Calculated properties

W (tungsten) in Im-3m, no. 229, [01-1]-oriented step edge, as found on vicinal surfaces inclined toward (111), on the (211) face, vicinal (533), 14.6 Å terraces, step height 1 ML, no reconstruction, avg. over W sites with CN = 12 for r_cut = 3.28 Å by DFT-PBEsol → outward displacement from the bulk site (normal to the vicinal surface) 0.01 Å, mean change in its bond lengths from the bulk -1.1 %, centre of its occupied d states (relative to the Fermi level) -2.74 eV
Ti (titanium) in P6_3/mmc, no. 194, close-packed steps, alternately of type A and type B, between (0001) terraces, stepped (01-19) surface, unreconstructed, one-layer-high steps alternating between two types, terraces 11.3 Å wide, Ti coordinated 11-fold within 3.41 Å by DFT-PBEsol → outward displacement from the bulk site (normal to the vicinal surface) -0.17 Å, mean change in its bond lengths from the bulk -2.1 %, centre of its occupied d states (relative to the Fermi level) -1.25 eV